Computed values

We ran PET-MAD (a learned potential) on a 3-fold supercell of the molybdenum Σ3(112) grain boundary containing an open-site vacancy and found that its ΔE_seg per defect is -0.289 eV and its excess volume is 0.330 Å.